First-principles data

According to hybrid DFT (HSE06), MgCd3Te4 (space group P3m1) (remark: without LO-TO splitting) has a highest phonon wavenumber at q = 0 (without LO–TO splitting) of 258 1/cm.
According to optB88-vdW, Hg7S2Se2Te3 (space group C2/m) (remark: doubtful: it includes the strain energy of another functional's geometry) has a formation energy from the elements of -0.03 eV per atom.
According to DFT (r2SCAN), InAl3Sb4 (space group P-43m) has a minimum optical phonon frequency ω_min at the Γ point (imaginary modes negative) of 54.29 1/cm, a lattice thermal conductivity at room temperature, averaged over x, y and z of 22.03 W/(m K) and a mean κ_lat of the monoisotopic crystal at room temperature of 22.37 W/(m K).
According to vdW-DF-cx, HfScPdAu3 (space group Imm2) has a density of states within about 0.4 eV of the Fermi energy of 0.348 states/eV per atom.